Computed values

[r2SCAN+rVV10] Hg2SnSe4 in P212121: net magnetic moment = 0.0 μB per atom
[r2SCAN] YScMg₂ in R3̄m: density = 2.86 g/cm³, energy above competing phases = 143 meV/atom, cohesive energy = 2.83 eV/atom, states at Fermi level = 0.94 per eV per atom
[r2SCAN] Ti₃Ge in Cmcm, (221) slab: work function = 4.0 eV
[r2SCAN] Cu₂ZnTiTe₄ in P4̄2m: bulk modulus = 30 GPa